Formula & Symmetry & Case & Theory & Result \\
\hline
ScNbMnFe & P4/nmm & - & DFT (PBEsol) & electronic DOS in a window of about ±0.4 eV centered on the Fermi energy 0.972 states/eV per atom; spin polarization near the Fermi level -18.81 %; largest local magnetic moment (spin contribution) 0.288 μB; energy per atom referenced to the F-43m atomic arrangement -26.57 meV atom⁻¹ \\
Y2TiIrSi2 & P-4m2 & - & PET-OMat-S (machine-learned potential) & elastic stiffness c44 54.50 GPa; polycrystalline Poisson's ratio ν (Hill average) 0.286; aggregate compressional wave velocity VP 5.082 km s⁻¹; transverse acoustic velocity vT in polycrystalline form 2.783 km s⁻¹; Debye temperature ΘD from the average sound velocity 343.9 K \\
LiGeN & Pnma & - & DD-r2SCANH & calculated smallest direct gap 4.784 eV \\
MnFeGe & Pmmn & +2.4% biaxial strain parallel to (001), zero out-of-plane strain & SCAN+rVV10 & electronic DOS in a window of about ±0.2 eV centered on the Fermi energy 0.479 states/eV per atom; spin polarization near the Fermi level -36.03 %; largest local magnetic moment (spin contribution) 3.279 μB \\